Calculated properties

When a neutral Te atom on Si's site in clean Si(001)-2×1, with its top layer of As (2.36 nm² cell) is calculated with rev-vdW-DF2//r2SCAN+rVV10 (remark: r2SCAN+rVV10 missed its lab check; includes a rearrangement of the surface), the segregation energy from the ninth to the third atomic layer (under a dimer row), negative if favourable is -0.10 eV and the energy change on moving the atom from the ninth to the fourth layer, between dimer rows is -0.22 eV. We ran r2SCAN on C on Ga's site with added H near the interface of Si3N4 on the polar faces of GaN (in the GaN, 0.5 Å away from interface 1 with Si3N4, gallium face (0001)) (remark: one site in one model; this method missed its lab check) and found that its r(N-H) at charge +2 is 1.010 Å, its harmonic N-H stretch frequency at charge +2 is 3555 cm⁻¹, its anharmonically corrected N-H stretching frequency, q = +2 is 3399 cm⁻¹, its harmonic N-D stretch wavenumber at charge state +2 is 2598 cm⁻¹ and its anharmonic stretch wavenumber of the N-D bond, charge +2 is 2514 cm⁻¹. When a neutral B atom on Al's site in AlN(0001)-2×2, N adatom structure, H-covered (slab model with a 1.00 nm² lateral cell) is calculated with r2SCAN+rVV10 (remark: includes a rearrangement of the surface; the dopant has lost some of that site's bonds), the mean length of the B atom's bonds to the host (in the top atomic layer (a site that bears an adatom)) is 1.83 Å and the d_mean of the B–host bonds, B in the 3rd atomic layer is 1.54 Å. When the etch step (*O)3Si(OH) + HCl(g) → (*O)2SiCl(OH) + *OH (HCl breaking the Si-O back bond) on hydroxylated α-quartz SiO2(10-10) with 7.6 vicinal silanols nm⁻² (simulation box with 1.31 nm² in-plane area) is calculated with HSE06-D3(BJ)//r2SCAN+rVV10 (remark: r2SCAN+rVV10 missed its lab check on barriers), the activation energy from the adsorbed state is 2.21 eV, the relative TS energy (separated reactants = 0) is 1.79 eV and the reverse activation barrier is 0.72 eV. When the elementary step CH3CH2I(ad) → C2H5(ad) + I(ad) on acac-modified Mo(110) (ligand density 2.3 nm⁻²) (1.75 nm² cell, acac: acetylacetonate) is calculated with rev-vdW-DF2 (remark: this method missed its lab check on clean surfaces' barriers; the layer rearranges into a higher form than its reference, and a lower one may exist; the layer has a lower arrangement that the search missed), the reverse barrier height, E_b,rev, from products at infinite separation on the surface is 2.74 eV. We ran r2SCAN on HSE06 geometries on a complex of a Sn-for-Hf substitution and a La-for-Hf substitution in monoclinic hafnium dioxide [P2_1/c] (charge 0, spin 1/2, about C1 symmetry, nucleus: Sn with 6 O at 2.00 to 2.13 Å, part of the defect, 2.79 Å from the atom with the most spin) (remark: the isotropic part lacks core polarization) and found that its isotropic component of the tin-119 hyperfine tensor is 72.2 MHz and its axial component b of the tin-119 hyperfine tensor (A∥ = A_iso + 2b) is 3.54 MHz. When an ordered monolayer of the carboxylic acid C19H38O2 (R-COOH → RCOO* + ½ H2, R = octadecyl) on bare WC(0001), ending in W is calculated with optB88-vdW on rev-vdW-DF2 geometries (remark: not checked against measurements; a small difference, which magnifies errors; at one density or more, a carboxylate has bent over, and binds through its carbon too), the ΔE per added molecule (3.90 → 4.55 molecules/nm², ΔE < 0 favorable) is -4.4 eV and the ΔE per added molecule (4.55 → 5.47 molecules/nm², ΔE < 0 favorable) is -4.8 eV. We ran PBEsol ΔSCF on r2SCAN+rVV10 geometries on a C atom (in C6H14NSi; bonded to 2 H and C, and to Si of the surface; C-C 1.54 Å, C-surface Si 1.89 Å) of reacted SiH3(NiPr2) (split into C6H14NSi (on N and Si), H (on Si) and 2 × H (on N)) on bare (0001) β-Si3N4 (0.67 nm⁻² coverage) (remark: not checked against measurements; the surface is metastable, as it has a lower form; other products may be lower) and found that its C 1s binding energy shift relative to C bonded to 3 H and C in gas-phase SiH3(NiPr2) is -0.90 eV. We ran r2SCAN on an O atom (bonded to 3 In and 1 Ga; 3.65 Å from the defect) at interstitial H (charge +1; as a hydroxyl; nearest metals Zn at 2.2 Å, In at 2.4 Å, In at 2.6 Å, Ga at 2.6 Å and In at 2.9 Å) in amorphous In-Ga-Zn oxide (In:Ga:Zn = 3:1:1) (remark: not checked against measurements; a learned potential made the glass; without the cell's charged background, about 0.2 eV higher per unit of positive charge; with the core hole its sign may differ) and found that its initial-state O 1s core-level binding energy shift relative to the O average in the defect-free film is 0.31 eV and its initial-state oxygen 1s core-electron binding energy minus that of the same atom without the defect is 0.04 eV. We ran rev-vdW-DF2 on an ordered monolayer of the thiol C12H10S (R-SH → RS* + ½ H2, R = biphenyl-4-yl) on bare Ni(111) substrate (coverage 4.81 molecules nm⁻², 2 per surface cell) (remark: this kind of calculation missed its lab check) and found that its monolayer thickness (top atom of the uncoated surface to top atom of the molecules, excluding H) is 10.1 Å. We ran DD-r2SCAN on a complex of O on the N site and an Al-for-Si substitution in sinoite (disilicon dinitride oxide) (minimum-energy configuration at every charge state) (remark: the supercell may bias an open shell's anisotropy; not checked against measurements) and found that its linear strain dependence of the formation energy under in-plane biaxial tension on (001), defect charge +1, Fermi level pinned at the valence band edge is -11 meV/% and its strain derivative of the defect formation energy under uniaxial tension along [100], charge state +1, Fermi level at the VBM is -18 meV/%. We ran harmonic transition-state theory on optB88-vdW//rev-vdW-DF2 on the reaction MeCpH* → (MeCp)* + H* on Si-terminated HfSi(210) (axes b < c < a) (MeCpH: 1-methylcyclopentadiene) (remark: the same calculation in rev-vdW-DF2 missed its lab check on barriers; the saddle is mainly another motion than the bond's breaking) and found that its log10 k_fwd (s⁻¹) at 200 °C is 7.8, its log10 k_fwd (s⁻¹) at 300 °C is 8.8, its log10 k_fwd (s⁻¹) at 400 °C is 9.5, its log10 k_b (s⁻¹ per site, unit coverages) at 300 °C is 1.9 and its log10 of the reactive uptake coefficient per gas-surface collision at T = 300 °C is 0.0. We ran r2SCAN with semicore states on an O atom (bonded to 2 Ga and 2 Zn at 1.89 to 2.49 Å) in non-crystalline Ga-Zn oxide of metal composition Ga:Zn = 2:1 (no defects, quench #7) (remark: such values missed their lab check; a learned potential made the glass) and found that its NQCC C_Q for ¹⁷O is 3.66 MHz. When Re on Mo's site in 2H-MoS2 [P63/mmc] (2H polytype, at the measured lattice, charge +1) is calculated with r2SCAN (remark: such values missed their lab check, which had only other elements), the S 2p core-electron binding energy shift ΔCEBE referenced to defect-free bulk (initial-state model, mean of 6 atoms at a distance of 2.4 Å from the defect centre) is 0.70 eV, the Mo 3d core-electron binding energy shift ΔCEBE referenced to defect-free bulk (initial-state model, mean of 6 atoms at a distance of 3.2 Å from the defect centre) is 0.48 eV and the S 2p core-electron binding energy shift ΔCEBE referenced to defect-free bulk (initial-state model, mean of 3 atoms at a distance of 4.0 Å from the defect centre) is 0.39 eV. When a complex of a vacant O site and a C-for-Al substitution in α-aluminium oxide (total magnetic moment 0 μB for q = +3 and 1 μB for q = +2, metastable configuration at q = +3) is calculated with DD-r2SCAN (remark: one charge is never the lowest (negative U)), the mass-weighted atomic displacement between the relaxed +3 and +2 charge states is 1.85 amu^½ Å and the peak atomic displacement for the +3/+2 charge-state pair is 0.28 Å. When a Si-for-La substitution in hexagonal lanthanum(III) oxide (total magnetic moment 1 μB for q = 0 and 0 μB for q = -1, metastable configuration at q = 0) is calculated with HISS (remark: one charge is never the lowest (negative U); the host also self-traps holes; such barriers missed their lab check, and real ones can be far lower), the E_b,p (classical, CC diagram, q = -1 before capture) is 1.55 eV and the Marcus activation energy for hole capture by the defect in charge state -1 is 1.37 eV. We ran B3LYP-D4/C-PCM on the intermediate in the aqueous cleavage of the Si-O bond of Si(OH)3-OH by water (helped by NH4⁺) (3 further explicit waters, etchant at 1 mol/L, associative path; at this point: adduct) and found that its silicon–oxygen separation along the bond to the leaving group is 1.822 Å. When CF4 on the GaN(0001) surface with 3/4 ML OH and 1/4 ML H2O on the top Ga atoms (non-dissociative adsorption, θ = 0.95 nm⁻²) is calculated with RPBE-D3//r2SCAN+rVV10 (remark: not checked against measurements; the slab has an unscreened polarization field; the surface is metastable, as it has a lower form), the binding energy to the surface (negative if bound) is -0.12 eV. When an extra Ag atom in amorphous Ta2O5 (mean over cells' lowest sites) is calculated with PBEsol on r2SCAN geometries (remark: not checked against measurements; a learned potential made the glass), the double donor level (2+/+) above E_v is 0.46 eV. When an Ir-for-Sb substitution in BiSbTe3 [P2/m] (alloy with an ordered atomic arrangement) is calculated with HSE06 (remark: this method missed its lab check), the stable dopant charge state q (the only one) is 0.00 e. When a complex of a La-for-Zr substitution and a C-for-O substitution in HfZrO4 (hafnium zirconate) [Pc] (polar orthorhombic phase, Hf and Zr in alternate (001) planes, charge 0, spin 1/2, on the O site with 1 Hf and 2 Zr at a mean 2.11 Å, about C1 symmetry, nucleus: O with 2 Zr at 2.00 to 2.20 Å and 1 Hf at 2.10 Å, 2.85 Å from the atom with the most spin) is calculated with PBEsol on HSE06 geometries, the ¹⁷O hyperfine coupling (A_xx + A_yy + A_zz)/3 is -8.44 MHz, the ¹⁷O anisotropic hfi parameter (A∥ − a)/2 is -3.53 MHz, the quadrupolar coupling constant χ of oxygen-17 is 0.90 MHz and the Voronoi spin population of the atom is 0.029 electrons. We ran r2SCAN with a full core hole on an O atom (neighbours Ga at 1.81 Å (which has 4 O), In at 2.15 Å (5 O), In at 2.17 Å (7 O)) in a-InGaZnO4 model prepared by cooling at 3 K/ps (quenched structure 6, no defects, broadening of 1 eV, energy axis shifted so the ZnO peak matches experiment) (remark: not checked against measurements; a learned potential made the glass) and found that its X-ray absorption cross-section σ at O K-edge peak 1 of 3 is 1.03 Mb, its O K-edge absorption cross section at the 2nd of 3 peaks is 0.66 Mb and its O K-edge absorption cross section at the 3rd of 3 peaks is 0.40 Mb. We ran rev-vdW-DF2 on CH3OH* → CH2OH* + H* on Ir(111) precovered with 2.9 CH2CHCH2/nm² (slab area 1.03 × 10⁻¹⁴ cm² per cell) (remark: this method missed its lab check on clean surfaces' barriers; it binds differently on the clean surface) and found that its TS energy shift, covered minus clean surface, gas-referenced is 0.29 eV. We ran rev-vdW-DF2 on an ordered monolayer of the phosphonic acid C4H11O3P (R-PO(OH)2 → RPO3H* + H*, R = butyl, H* on a surface anion) on bare tetragonal SrTiO3(001), TiO2-ended (coverage 2.2 molecules nm⁻², 2 per surface cell) (remark: this kind of calculation missed its lab check; such changes were mostly too negative) and found that its vacuum level shift ΔE_vac on coating, excluding band bending is -0.67 eV. We ran PBEsol on HSE06 geometries on a complex of a N-for-O substitution and a La-for-Zr substitution in m-zirconium oxide (charge +3, spin 1/2, on the O site with 3 Zr at a mean 2.09 Å, about C1 symmetry, nucleus: Zr with 7 O at 2.04 to 2.44 Å, 3.41 Å from the atom with the most spin) (remark: the isotropic part is numerically unsure by about 3 MHz; the isotropic part lacks core polarization) and found that its isotropic ⁹¹Zr HFCC is -8.40 MHz. When a Si atom (in C4H13N2Si; bonded to H and 2 N, and to N of the surface) of the adsorbed product of the step N-H* + SiH(NMe2)3 → N-SiH(NMe2)2* + HNMe2 on (111)-oriented TiN with one NH on every N site of the next growth layer (1.08 nm⁻² coverage) is calculated with r2SCAN ΔSCF on r2SCAN+rVV10 geometries (remark: not checked against measurements; an idealized termination; the product may have lower forms; the hole is probably overscreened in this small cell), the core-level Si 2p3/2 binding-energy shift (relative to Si bonded to H and 3 N in gaseous SiH(NMe2)3, after adding the adsorbate-free surface's work function) is -2.19 eV and the final-state (screening) part of the Si 2p3/2 shift (relative to Si bonded to H and 3 N in gaseous SiH(NMe2)3, after adding the adsorbate-free surface's work function) is -1.90 eV. We ran r2SCAN on mode I cleavage on (11-20) in Bi (elemental bismuth) [R-3m] (A7 phase, cleavage across the 2.27 Å interlayer gap) (remark: not checked against measurements) and found that its unrelaxed work of separation (both surfaces combined) is 1.31 J m-2, its maximum traction under rigid separation is 7.92 GPa, its critical opening δ_c at peak cohesive stress is 0.72 Å and its rigid W_sep per broken bond is 0.66 eV. When an Ag-for-Al substitution in AlInP2 [P-4m2] is calculated with HSE06, the most positive thermodynamically stable charge state is 0.00 e and the lower limit of the stable charge states is -2 e. When a Ga atom (bonded to 4 O; 2.60 Å from the defect) at an O vacancy with one H 3.3 Å away (charge -1; as H on metal; the missing O was bonded to 2 Ga and 1 Zn; the metals nearest to the vacant site are In at 1.5 Å, Ga at 1.8 Å, Zn at 2.1 Å, In at 3.2 Å and Ga at 3.3 Å) in amorphous 1:2:1 indium-gallium-zinc oxide is calculated with LAK on r2SCAN geometries (remark: such values missed their lab check; a learned potential made the glass; metals trap two of the electrons, and in HSE06 such forms are almost never as stable as charge +1; the sign means little, as η is near 1), the gallium-71 quadrupolar coupling C_Q is 12.6 MHz. When gaseous SbPhCl2 (name: dichloro(phenyl)antimony) is calculated with binary-encounter-Bethe (BEB) theory on G0W0 levels//ωB97X-D3(BJ) (remark: not checked against measurements), the total electron-impact ionization cross section Q_ion(70 eV) is 25.2 Å², the total electron-impact ionization cross section Q_ion(100 eV) is 24.0 Å², the total electron-impact ionization cross section Q_ion(200 eV) is 18.4 Å², the total electron-impact ionization cross section Q_ion(500 eV) is 10.6 Å² and the total electron-impact ionization cross section Q_ion(1000 eV) is 6.33 Å². When the surface reaction Zn(Me-amd)* ⟶ Zn* + Me-amd* on a Co(0001) slab (Me-amd: N,N'-dimethylacetamidinate) is calculated with r2SCAN+rVV10//rev-vdW-DF2 (remark: the same calculation in rev-vdW-DF2 missed its lab check; the saddle has no imaginary mode on a rigid slab), the activation energy from the adsorbed reactant is 0.18 eV. We ran TASK on an O vacancy near the interface of SiO2 on the polar faces of 4H-SiC (model 3) (0.8 Å into the amorphous SiO2 from interface 1, the Si face, (0001), of 4H-SiC against SiO2, at a site bonded to 2 Si) (remark: one site in one model; shallow levels aren't counted) and found that its stable net charge throughout the forbidden gap of the 4H polytype of SiC is 0.00 e.